Simulation summary

Compound, Space group, Method, Crystal density [g/cm^3], Energy above the lowest-energy combination of other phases [meV atom⁻¹], Cohesive energy (E_coh) [eV/atom], Density of states at the Fermi level [per eV per atom], experiment
BiSe, I-4, r2SCAN+rVV10, 7.26, 217, 2.77, 0.05, BiSe (P-3m1): density = 7.98 g/cm³